First-principles data

* Pt2GeSi in Pmc21, Ga substituting for Ge, 1 in 8: LDA lattice parameter along the a axis 3.625 Å, cell length b 5.986 Å, lattice parameter c 5.617 Å, avg. dopant–NN distance (8 neighbors) 2.635 Å, volume change per atom -0.283 %
* Cu₂Sb₂Sr in Cmme, orthorhombic, Zn-on-Cu substitution (4-fold site), 1 of 12 replaced: GGA-PBEsol lattice parameter along the a axis 6.412 Å, cell length b 6.422 Å, lattice parameter c 10.67 Å, avg. dopant–NN distance (4 neighbors) 2.707 Å, volume change per atom 0.599 %
* ScGaS3, sheet: GGA-PBE lattice parameter along the a axis 3.745 Å, separation of the outermost nuclei along the surface normal 6.050 Å
* ZnSiN2 in P3m1, In substituting for Zn, 1 in 9: LDA lattice parameter along the a axis 3.046 Å, lattice parameter c 5.192 Å, avg. dopant–NN distance (4 neighbors) 2.067 Å, volume change per atom 2.079 %
* C₂GeSi₅ in Amm2, orthorhombic: GGA-PBEsol lattice parameter along the a axis 3.382 Å, cell length b 6.909 Å, lattice parameter c 10.14 Å
* Ga2AlAs3 in P3m1, under +3% of biaxial strain in the (0001) plane ({111} on the underlying cubic axes): GGA-PBEsol lattice parameter along the a axis 4.144 Å, lattice parameter c 9.701 Å
* Ti2Fe4InAs in R-3m, Pb substituting for In, 1 in 4: GGA-PBE lattice parameter along the a axis 4.192 Å, lattice parameter c 20.54 Å, avg. dopant–NN distance (14 neighbors) 2.798 Å, volume change per atom 0.731 %
* AlAs₂Ga₂InN₂ in Pmm2, orthorhombic, Hg-on-Ga substitution (site 1 of 4), Hg doping level: 25%: GGA-PBEsol lattice parameter along the a axis 3.636 Å, cell length b 3.595 Å, lattice parameter c 21.84 Å, avg. dopant–NN distance (2 neighbors) 2.298 Å, volume change per atom 3.264 %
* MgGeO3 in C2/m: GGA-PBE lattice parameter along the a axis 12.12 Å, cell length b 3.040 Å, lattice parameter c 6.163 Å, density 4.412 g/cc, average nearest-neighbor distance 1.869 Å, conventional-cell β 106.1 deg [experiment: MgGeO3 (ilmenite, R-3): density = 4.97 g/cm³]
* HfTa2O6 in P-3m1: GGA-PBEsol lattice parameter along the a axis 3.590 Å, lattice parameter c 8.215 Å, density 11.52 g/cc, average nearest-neighbor distance 2.125 Å, minimum interatomic distance 2.111 Å
* CoSe in P63/mmc: GGA-PBEsol lattice parameter along the a axis 3.551 Å, lattice parameter c 5.104 Å, density 8.219 g/cc, average nearest-neighbor distance 2.415 Å, minimum interatomic distance 2.415 Å [experiment: a = 3.62, c = 5.29 Å (NiAs type (B8)), density = 7.65 g/cm³ (NiAs type)]
* potassium tetrachloroplatinate in P4/mmm, tetragonal, Se-on-Cl substitution, 1 of 16 replaced: r²SCAN lattice parameter along the a axis 7.102 Å, lattice parameter c 4.108 Å, average nearest-neighbor distance at the doped site 2.338 Å, volume change per atom 1.466 %
* W3SiGe5 in Fmm2: GGA-PBE lattice parameter along the a axis 4.700 Å, cell length b 14.11 Å, lattice parameter c 8.205 Å, density 11.51 g/cc, average nearest-neighbor distance 2.669 Å, minimum interatomic distance 2.653 Å
* Si3C2Ge in Pmm2: GGA-PBEsol lattice parameter along the a axis 3.114 Å, cell length b 10.55 Å, lattice parameter c 4.789 Å
* Se₄SnZr, isolated sheet: LDA lattice parameter along the a axis 3.710 Å, cell length b 6.590 Å, average nearest-neighbor distance 2.663 Å, separation of the outermost nuclei along the surface normal 3.170 Å, mean separation ⟨d⟩ between tin and its 6 closest neighbors 2.698 Å
* Hf3Zr3N4O6 in Cm: r²SCAN lattice parameter along the a axis 10.53 Å, cell length b 4.045 Å, lattice parameter c 10.60 Å, conventional-cell β 90.39 deg